| formula | system | theory | remark | result |
|---|---|---|---|---|
| bare (0001) surface of α-quartz SiO2, capped by siloxane (Si–O–Si) bridges | etch step (*O)2SiF2 + HF(g) + H2O(g) → (*O)SiF3 + *OH + H2O(g) (HF breaking the Si-O back bond, with H2O as the proton's relay; once the site has reacted with 2 HF), 1.44 nm² slab model | HSE06-D3(BJ)//r²SCAN+rVV10 with a CCSD(T) cluster correction | not checked against measurements | combined adsorption energy E_ads of both molecules in the pre-reaction complex (negative if favourable) -0.73 eV; overall reaction energy (isolated reactants to isolated products) -0.25 eV; reaction energy from separated reactants to adsorbed products -0.79 eV |
| 4H-SiC | nearest-neighbor Mg(Si)–Al(Si) pair, ground-state configuration in each charge state | DFT-r2SCAN | the spin is unsure; not checked against measurements | Ω_rel for q = -1 with EF at the valence-band maximum 11.1 Å³; relaxation volume (charge state -1, electron reservoir at the CBM) 10.7 Å³; biaxial strain coefficient of the formation energy ((001) plane, tensile strain positive) in charge state -1, Fermi energy at the valence-band maximum -291 meV/%; rate of change of the formation energy with uniaxial-stress tensile strain along [100], q = -1, Fermi energy at the valence band edge, lowest value over orientations -152 meV/%; maximum strain derivative of the defect formation energy over orientations, uniaxial tension along [100], charge state -1, Fermi level at the VBM -99 meV/% |
| a single Cu adatom on Zn(0001) | - | r²SCAN+rVV10 | this method missed its lab check on barriers | adatom migration barrier for hopping in the most favourable direction 0.024 eV |
| SH- and H-passivated Ge(100)-2×1 (one of each per dimer, SH lining one side of the row and H the other) | Cl atom (in Cl3Hf; bonded to Hf; Cl-Hf 2.38 Å; one of 2 alike) of the adsorbed product of the step S-H* + HfCl4 → S-HfCl3* + HCl, 0.78 nm⁻² coverage | r²SCAN on r²SCAN+rVV10 geometries | the product may have lower forms | ground-state partial charge on Cl from Bader analysis -0.64 e; Bader charge on Cl in the core-hole state, including the charge of the hole 0.04 e; core-hole-induced increase in the adsorbate's Bader electron count (overestimates CT) 0.23 |
| N-doped amorphous Ga-Zn-O (one N_O, Ga:Zn = 2:1) | at the oxygen site bound to gallium at 1.82 and 1.95 Å and to zinc at 1.98 Å before defect formation | HISS | a learned potential made the glass; not checked against measurements, and a related check on crystals missed; a single hole may be bound too weakly; one site in one model | (1+/0) thermodynamic transition level below the conduction band edge 1.59 eV; (0/1−) thermodynamic transition level below the conduction band edge 1.13 eV; (1+/0) thermodynamic transition level above the valence band edge 2.53 eV; (0/1−) thermodynamic transition level above the valence band edge 2.99 eV |
| interstitial Si near the interface of SiO2 on Si(001) (model 3) | 2.3 Å into the amorphous SiO2 from interface 1, bonded to 2 O + 2 Si at charge +2, bonded to 3 Si at charge -2 | DFT-HSE06 | one site in one model; shallow levels aren't counted; includes a wider rearrangement of the stack; the defect moves or rebonds away from this site | charge state of lowest formation energy over the whole Si band gap 0.00 e |
| OH-terminated m-HfO2(001) (7.6 bridging OH nm⁻²) | surface Hf atom (bonded to 6 O, and to O of the adsorbate; 1.1 Å below the adsorbate-free surface's top heavy atom) beside reacted hexafluoroacetylacetone (enol) (split into C5HF6O2 (on Hf) and H (on O)), 0.95 nm⁻² coverage | r²SCAN ΔSCF on r²SCAN+rVV10 geometries | its lab check passed, but had no case like this; its calibration, in a metal, may not carry over; other products may be lower; less sure for a transition metal in a compound | BE(Hf 4f7/2) relative to E_vac of the surface prior to adsorption (single-line experimental calibration) 21.85 eV |
| Al(CH3)ClI on Al/Cu-terminated θ-CuAl2(101) | - | r²SCAN+rVV10//rev-vdW-DF2 | the same calculation in rev-vdW-DF2 missed its lab check on binding energies | harmonic Gibbs free energy of adsorption at 10 Pa and 200 °C -0.47 eV; harmonic Gibbs free energy of adsorption at 10 Pa and 300 °C -0.20 eV; harmonic Gibbs free energy of adsorption at 10 Pa and 400 °C 0.07 eV |